Calculated properties

| compound | symmetry | theory | result | experiment |
|---|---|---|---|---|
| LaAs2 | P2_1/c | GW (G0W0@HSE06) | calculated direct band gap 1.39 eV; Z_VBM 0.77; quasiparticle weight at the conduction band minimum 0.78; calculated Eg (with SOC) 0.51 eV; calculated direct band gap with SOC 1.36 eV | - |
| Ti2Sr5N6 | C2/c | hybrid DFT (HSE06) | calculated direct band gap 2.59 eV; calculated Eg (with SOC) 2.59 eV | - |
| Ba7PtB6O18 | R-3 | hybrid DFT (HSE06) | calculated direct band gap 4.31 eV; calculated Eg (with SOC) 4.24 eV; calculated direct band gap with SOC 4.26 eV | - |
| NiInTiS3 | P21/m | hybrid DFT (HSE06) | calculated direct band gap 0.16 eV | - |
| C16H12Br2CuN2O2 | P-1 | hybrid DFT (HSE06) | calculated direct band gap 2.78 eV | - |
| PaCs2I2Br4 | C2/m | r2SCAN+rVV10 | calculated direct band gap 1.14 eV; calculated Eg (with SOC) 0.94 eV | - |
| Y3Ba3NaSi6O20 | Ama2 | hybrid DFT (HSE06) | calculated direct band gap 6.55 eV; calculated Eg (with SOC) 6.48 eV | - |
| ZnTe | Pmmn | hybrid DFT (HSE06) | calculated direct band gap 2.27 eV; calculated Eg (with SOC) 1.94 eV; calculated direct band gap with SOC 2.04 eV | ZnTe (sphalerite, F-43m): band gap = 2.2 eV; ZnTe (zincblende, F-43m): band gap = 2.28 eV (300 K) |
| Ba2ZrSeS3 | Immm | r2SCAN+rVV10 | calculated direct band gap 0.96 eV | - |
| Ta2SnO6 | C2/m | GW (G0W0@r2SCAN) | calculated direct band gap 4.42 eV; Z_VBM 0.78; quasiparticle weight at the conduction band minimum 0.80; calculated Eg (with SOC) 3.95 eV; calculated direct band gap with SOC 4.39 eV | - |
| NbMg2LaN4 | Pmn2_1 | DFT (r2SCAN) | calculated direct band gap 3.07 eV | - |
| BaEuCl2F2 | P4mm | DFT (r2SCAN) | calculated direct band gap 1.12 eV | - |